Relaxed structures from a DFT study of Si on Ga's site next to Zn on Ga's site in InGaZnO4 (P2/m)

They can include metastable forms and reference structures, such as a clean host or a free molecule. Learned potentials proposed many of the starting structures, and made any amorphous part.

A periodic cell (Ga22In24O96SiZn25), relaxed in HSE06:
168
Lattice="-6.6269 -7.6318 8.5523 -6.6422 7.5823 -8.6074 -3.3892 -9.5682 -8.6349" pbc="T T T"
O -9.928 -1.722 -14.842
Ga -8.339 -2.878 -14.722
O -13.313 -5.785 -12.865
O -6.717 -5.762 -12.798
O -8.375 -2.907 -12.789
O -10.022 -0.096 -12.777
O -9.994 -5.779 -12.68
O -11.624 -2.908 -12.697
O -8.315 2.79 -12.657
In -11.675 -4.847 -11.701
In -8.348 -4.834 -11.661
In -10.01 -2.008 -11.6
In -6.688 -1.961 -11.643
In -8.307 0.908 -11.61
O -11.716 -6.774 -10.704
O -6.723 -3.874 -10.651
O -8.375 -1.016 -10.664
O -8.352 -6.752 -10.559
O -10.017 -3.903 -10.553
Zn -11.685 -6.749 -8.717
Zn -4.989 -6.747 -8.721
Zn -8.333 -1.013 -8.665
Ga -13.378 -9.601 -8.641
Ga -6.704 -9.577 -8.625
Ga -8.353 -6.74 -8.612
Ga -10.019 -3.903 -8.6
Zn -6.669 -3.877 -8.615
Ga -11.674 -1.045 -8.597
Ga -5.03 -1.002 -8.598
Ga -6.666 1.86 -8.582
Ga -8.31 4.724 -8.596
O -13.439 -7.707 -8.387
O -6.726 -7.696 -8.393
O -8.415 -4.871 -8.434
O -10.055 -2.015 -8.436
O -6.708 3.744 -8.391
O -9.968 -7.648 -8.308
O -11.624 -4.821 -8.326
O -4.972 -4.842 -8.346
O -6.625 -1.911 -8.336
O -8.266 0.934 -8.296
O -13.363 -9.618 -6.477
O -6.736 -9.604 -6.458
O -10.051 -3.906 -6.466
O -3.316 -3.835 -6.515
O -11.693 -1.066 -6.476
O -9.956 -9.552 -6.377
O -8.363 -6.759 -6.448
O -11.622 -6.712 -6.351
O -13.269 -3.889 -6.367
O -6.686 -3.788 -6.385
O -8.266 -0.962 -6.351
O -5.058 -1.023 -6.435
O -6.695 1.853 -6.432
O -8.322 4.73 -6.439
O -15.249 -6.924 -6.28
O -4.74 -6.944 -6.287
O -9.9 1.896 -6.346
O -4.934 4.806 -6.298
Ga -8.34 -10.514 -6.173
Ga -9.983 -7.666 -6.161
Ga -11.647 -4.828 -6.159
Zn -11.663 -10.538 -6.067
Zn -5.026 -10.481 -6.074
Zn -13.364 -7.687 -6.098
Zn -6.631 -7.671 -6.071
Zn -8.323 -4.807 -6.062
Zn -4.982 -4.82 -6.121
Zn -9.972 -1.97 -6.07
Ga -6.657 -1.952 -6.127
Zn -3.351 -1.951 -6.051
Ga -8.288 0.916 -6.146
Zn -4.992 0.912 -6.047
Zn -6.633 3.787 -6.03
Si -3.352 -7.682 -5.843
O -8.348 -10.509 -4.23
O -9.993 -7.681 -4.22
O -11.644 -4.818 -4.214
O -13.296 -1.995 -4.245
O -6.662 -1.937 -4.176
O -8.291 0.899 -4.2
O -10.006 -13.37 -4.135
O -11.636 -10.529 -4.086
O -13.306 -7.67 -4.107
O -6.637 -7.635 -4.08
O -8.311 -4.795 -4.072
O -5.015 -4.834 -4.104
O -9.94 -1.942 -4.084
O -3.331 -1.932 -4.059
O -11.595 0.899 -4.129
O -4.968 0.928 -4.057
In -8.346 -12.416 -3.165
In -9.937 1.854 -3.156
In -11.663 -12.442 -3.075
In -9.996 -9.585 -3.061
In -6.678 -9.563 -3.1
In -11.641 -6.725 -3.117
In -8.335 -6.712 -3.095
In -13.297 -3.869 -3.104
In -9.978 -3.859 -3.074
In -3.358 -3.85 -3.059
In -6.658 -3.847 -3.078
In -11.625 -1.012 -3.132
In -4.993 -0.984 -3.051
In -1.684 -0.981 -3.091
In -3.322 1.883 -3.072
In -5.045 -6.681 -2.99
In -8.308 -0.994 -3.049
In -6.632 1.871 -3.049
O -11.699 -14.384 -2.168
O -8.304 -14.329 -2.117
O -6.706 -11.486 -2.11
O -8.34 -8.625 -2.095
O -10.009 -5.778 -2.088
O -11.654 -2.906 -2.089
O -6.667 -0.04 -2.051
O -9.963 -11.503 -1.969
O -11.652 -8.61 -1.997
O -13.279 -5.764 -1.974
O -3.352 -5.776 -2.035
O -5.018 -2.891 -2.046
O -5.018 -8.606 -1.942
O -6.7 -5.749 -1.919
O -8.313 -2.896 -1.947
O -1.68 -2.868 -1.929
O -9.984 -0.025 -1.95
O -3.309 -0.02 -1.928
Ga -8.372 -14.37 -0.235
Zn -6.693 -11.504 -0.117
Zn -8.341 -8.624 -0.103
Zn -9.986 -5.75 -0.104
Zn -3.337 -5.733 -0.051
Zn -11.631 -2.881 -0.101
Zn -4.991 -2.87 -0.07
Zn -6.642 -0.021 -0.063
O -9.914 -15.281 0.01
Ga -10.004 -11.521 0.017
Ga -6.688 -5.75 0.012
Ga -8.329 -2.888 -0.004
O -10.055 -9.606 0.108
O -8.371 -12.558 0.185
O -11.691 -6.75 0.172
O -5.066 -6.734 0.195
O -6.714 -3.86 0.208
O -8.376 -1.002 0.176
O -1.682 -0.966 0.248
O -6.634 -9.562 0.285
O -8.288 -6.682 0.302
O -9.934 -3.809 0.289
O -3.269 -3.782 0.326
O -11.608 -0.936 0.345
O -4.918 -0.928 0.312
O -6.698 -5.764 2.137
O -8.352 -2.894 2.138
O -8.258 -8.579 2.235
O -9.913 -5.7 2.247
O -4.912 -2.828 2.267
Ga -6.661 -9.58 2.423
Ga -8.304 -6.694 2.422
Ga -3.285 -3.791 2.443
Zn -8.36 -12.47 2.504
Zn -4.987 -6.695 2.5
Ga -9.95 -3.817 2.454
Zn -6.642 -3.819 2.521
O -8.309 -6.706 4.359
In -6.636 -5.738 5.47
O -6.66 -7.676 6.44
Zn -6.627 -7.61 8.405
